Computed values

ordered ZrSSe$_{0.5}$Te$_{0.5}$ [Pm] by HSE06 -> average electron effective mass 1.67 m_e